evGW0 from r2SCAN predicts that 1:2 ordered perovskite Ta2MgBa3O9 has a least direct gap by evGW0 of 5.93 eV.

r2SCAN+U gives strontium iron tungsten oxide (Sr2FeWO6) (P21/c, monoclinic) a formation energy of -2.68 eV per atom.

r2SCAN predicts that the CoCaAsH (101) surface (P4/nmm, tetragonal) has a work function of 4.11 eV.

r2SCAN predicts that intermetallic GdHg (Pm-3m, cubic) has a largest atomic moment of 7.35 μB, a magnetisation of 1.75 T, a size of the spin polarisation at Fermi level of 19 % and a lead of parallel spins over the best other order of 22 meV per magnetic atom.

r2SCAN gives the (114) surface of NiCdIn4 (I4/mcm) (no spin) a work function of 4.14 eV.

r2SCAN, against HSE06's band edges predicts that the Ir_Ge defect in BeZnGe2N4 (I-4, tetragonal) has a defect's donor level, below the conduction-band bottom of 1.86 eV, a defect's acceptor level, above the valence-band top of 2.93 eV and a defect's deepest level, from the nearer band edge of 1.86 eV.

DD-r2SCANH gives calcium aluminum oxide (CaAl2O4) (P21/m, monoclinic) an excess of the least direct gap over the band gap by DD-r2SCANH of 0.00 eV.

the study of doping limits (r2SCAN, against HSE06's band edges) predicts that β-CdP2 (P43212, tetragonal) has a n-type doping limit below the conduction-band bottom of -0.02 eV and a p-type doping limit above the valence-band top of -0.33 eV.

r2SCAN predicts that lanthanum platinum oxide (La5Pt2O12) (C2/m, monoclinic) (remark: the magnetic order is undecided) has a magnetic moment of 0.05 μB per atom.

r2SCAN gives the intermetallic PuGa3 (10-10) surface (P63/mmc, hexagonal) a work function of 4.35 eV.

r2SCAN predicts that gadolinium palladium oxide (GdPd2O4) (I41/a, tetragonal) (remark: the magnetic order is undecided) has a magnetic moment of 0.00 μB per atom.

r2SCAN predicts that intermetallic TaMn3 (P3m1, trigonal) has a magnetic moment of 0.00 μB per atom.

Experimentally, BaTi2O5 (monoclinic, C2) has a density of 5.2 g/cm³ (single crystal). r2SCAN+U gives BaTi2O5 (Pnma) a density of 4.71 g/cm³ and an energy above competing phases of 5 meV/atom.

HSE06 predicts that sodium hafnium chloride (Na2HfCl6) (R-3, rhombohedral) has a theoretical band gap of 5.51 eV.

r2SCAN predicts that a dilute Sr solute in Ti2TaC3 (Pnma) has a heat of solution of Sr of 4.97 eV, a heat of solution of Sr at saturation of 5.25 eV and a change of volume by one atom of Sr of 13.0 Å³.

r2SCAN+rVV10 gives actinium antimonide (AcSb) (Fm-3m, cubic) a bulk modulus of 54 GPa.

HSE06+D3 predicts that HgPb2O2F2 (C2/m, monoclinic) has a theoretical least direct gap of 3.93 eV, a theoretical band gap with spin-orbit coupling of 3.54 eV, a density of 8.78 g/cm³ and an energy above competing phases of 43 meV/atom.

r2SCAN+rVV10 predicts that rubidium molybdenum selenide (Rb2MoSe4) (Pnma, orthorhombic) has a volume of 32.6 Å³ per atom.

r2SCAN predicts that intermetallic Y2Al3 (Immm, orthorhombic) has a formation energy of -0.47 eV per atom.

r2SCAN predicts that the intermetallic VFe4Co (001) surface (P4/mmm, tetragonal) has a surface energy of 2.92 J/m².

r2SCAN gives CaGeO3 wollastonite (P-1, triclinic) an electrons' distance to the next band at their edge of 1.62 eV, a holes' least distance to the next band, among the states near their edge of 0.03 eV, a hole mass in the lightest direction of 5.91 mₑ, a distance from the holes' edge to the other spin's of 0.00 eV and a holes' distance to the next band at their edge of 0.10 eV.

r2SCAN predicts that the O_i defect in ordered Hf0.5Zr2.5C2 (C2/m, monoclinic) has a binding energy of one added O atom of 6.58 eV, a volume that one added O atom takes up of -2.3 Å³ and a change of the cell's net moment with one O atom added of 0.00 μB.

HSE06 predicts that Ba6Mo3TeO18 (R3) has a theoretical band gap with spin-orbit coupling of 4.40 eV, a density of 6.05 g/cm³ and an energy above competing phases of 53 meV/atom.

r2SCAN predicts that the (100) surface of rock-salt HfC (Fm-3m) has an adsorption energy of H by r2SCAN of -0.52 eV, an adsorption energy of CH3 by r2SCAN of 0.51 eV and an adsorption energy of H less that of CH3 by r2SCAN of -1.03 eV.

r2SCAN+rVV10 predicts that the V_In[0] defect in InAsSe (Cmcm, orthorhombic) (In-rich limit) has a formation energy of 1.53 eV.

r2SCAN+U predicts that zinc vanadium oxide (ZnV2O4) (I41/a, tetragonal) has a magnetic moment of 0.00 μB per atom.

r2SCAN+rVV10 predicts that the (100) surface of Ti3CBi (Pm-3m) has a surface energy of 1.39 J/m².

r2SCAN gives scandium tungsten silicide (ScWSi) (P-62m, hexagonal) a root-mean-square Fermi velocity of 2.37 10⁵ m/s, a plasma frequency along a of 2.37 eV, a plasma frequency along b of 2.37 eV and a plasma frequency along c of 2.75 eV.

RPBE gives the SnCuPSe (01-12) surface (R3m, rhombohedral) a surface energy of 0.33 J/m².

r2SCAN gives vanadium rhenium carbide (V2ReC) (P63/mmc, hexagonal) a density of 10.75 g/cm³, an energy above competing phases of 141 meV/atom, a cohesive energy of 6.52 eV/atom and a states at Fermi level of 0.85 per eV per atom.

r2SCAN+rVV10 predicts that the Tl9SbTe6 (101) surface (I4, tetragonal) has a surface energy of 0.32 J/m².

r2SCAN+rVV10 gives intermetallic Li6Ba2Mg (C2/m, monoclinic) a volume of 30.9 Å³ per atom.